Relaxed structures from a DFT study of the gas-phase protolysis Rh(NH2)2Cl + NH3 → Rh(NH2)3 + HCl

They can include metastable forms and fragments. Learned potentials proposed many of the starting structures.

A free molecule (1 Cl, 4 H, 2 N and 1 Rh atoms, singlet), relaxed in ωB97X-D3(BJ):
8
pbc="F F F"
Rh -0.488 0.198 -0.144
Cl -2.458 1.001 -0.727
N -0.166 -0.198 1.587
H 0.259 0.46 2.228
H -0.304 -1.125 1.97
N 0.776 -0.05 -1.407
H 1.476 0.648 -1.624
H 0.905 -0.934 -1.884

A free molecule (1 Cl, 4 H, 2 N and 1 Rh atoms, triplet), relaxed in ωB97X-D3(BJ):
8
pbc="F F F"
Rh 0.022 -0.962 0.054
Cl -1.564 -2.564 -0.212
N 1.501 0.197 0.327
H 1.498 1.208 0.285
H 2.431 -0.141 0.545
N -1.069 0.482 -0.269
H -2.049 0.334 -0.475
H -0.771 1.447 -0.254
